Computed values

## MgSc2MoO6 in No. 146, neutral native O interstitial, 40-atom simulation cell, with respect to the elemental phases
r²SCAN results
defect formation energy: -1.29 eV

## CaZn3Ge2 in No. 12, (100) slab, 14.4 Å thin film
r²SCAN results
surface energy per unit area: 0.92 J/m2

## LaPd2Ga in R-3m, (11-20) surface, 13.1 Å film
GGA-PBEsol results
workfunction: 3.80 eV

## Ga5AlN3P3 in No. 8, neutral P vacancy (site 1 of 3), 36-atom simulation cell, with respect to the elemental phases
HSE results
remark: doubtful: it includes the strain energy of another functional's geometry
defect formation energy: 2.84 eV

## K2NaScF6 in No. 87, (100) slab, 8.9 Å thin film
GGA-PBEsol results
surface energy per unit area: 0.58 J/m2

## Pb3Sn3SSe5 in No. 156
r²SCAN results
lattice constant a: 4.278 angstrom
cell length c: 21.32 angstrom

## Pd3Cu7 in P-1, Ag substituting for Pd (next to 12 Cu), 1 in 9
GGA-PBEsol results
average DOS within approximately ±0.4 eV of the Fermi level: 0.355 states/eV per atom

## In3BAs2Sb2 in No. 8, (010) slab, 10.5 Å thin film
HSE results
ionisation energy: 5.06 eV

## V2In in No. 139, (100) slab, 4.7 Å thin film
DFT-LDA results
workfunction: 3.95 eV

## H2Cd2O3, sheet
r²SCAN results
computed widest gap in the density of states around EF: 1.582 eV
computed energy gap between occupied and unoccupied states: 1.582 eV

## BaPdNiZn in No. 160
r2SCAN+rVV10 results
computed energy band gap: 0.00 eV

## LaAuSn in No. 186, (11-20) slab, 9.5 Å thin film
HSE03 results
computed energy band gap: 0.00 eV

## NdZnAsO in P4/nmm, (101) surface, 3.6 Å film
HISS results
remark: doubtful: this k-mesh is coarse for a metal
electron affinity (EA): 1.86 eV

## Cs2AuCuSe2 in No. 12, (010) slab, 10.8 Å thin film
HSE results
surface energy per unit area: 0.22 J/m2

## Sr4NiO6 in R-3c, neutral Sr vacancy (6-fold site), 44-atom cell
mTASK results
net spin magnetic moment per cell: 1.997 μ_B
maximum atom-resolved spin moment: 0.282 μ_B

## TiPdCuIn in No. 216, neutral Ti on the Pd site, 32-atom simulation cell
HSEsol results
average DOS within approximately ±0.4 eV of the Fermi level: 0.537 states/eV per atom

## YPd8Ga4 in No. 12, Hg dopant on a Ga site, substitution level 1/8
HSE results
substitution energy E_sub: 1.44 eV

## FeCoZn in No. 107
PET-OMat-S (machine-learned potential) results
cell volume per atom: 12.2 Å³ per atom

## YPt2Zn in P4/mmm, neutral Pt vacancy, 32-atom cell
r²SCAN results
mean radial shift ⟨Δr⟩ of the defect's first neighbours (negative if inward): -0.038 angstrom
greatest distance moved by any host atom: 0.231 angstrom

## MgSe2 in No. 58, neutral native Mg interstitial, 24-atom simulation cell
PBEsol+D3(BJ) results
computed widest gap in the density of states around EF: 0.878 eV
computed energy gap between occupied and unoccupied states: 0.878 eV

## Mg4SnSe5 in No. 44
HSE results
computed energy band gap: 1.77 eV

## Sn3Te2S2 in No. 2
HSE results
computed energy band gap: 0.00 eV

## MgLa4Ag2Cu in No. 12
r2SCAN+D4 results
average DOS within approximately ±0.4 eV of the Fermi level: 0.974 states/eV per atom

## In2Ga2AsSb3 in No. 6, neutral native As interstitial, 32-atom simulation cell, with respect to the elemental phases
MACE-MPA-0 (machine-learned potential) results
defect formation energy: 1.00 eV